Simulation summary

AgAuPtY (space group I-4m2), uniaxially strained by +1% along [001], zero transverse strain by DFT (PBEsol) → density of states within about 0.2 eV of the Fermi level 0.341 states/eV per atom, mean Fermi velocity 5.972 10⁵ m/s, energy relative to the unstrained cell 1.113 meV/atom, uniaxial stress, positive in tension 2.046 GPa
Br6NiRa (space group R-3m) by LDA (VWN) → density of states within about 0.2 eV of the Fermi level 0.467 states/eV per atom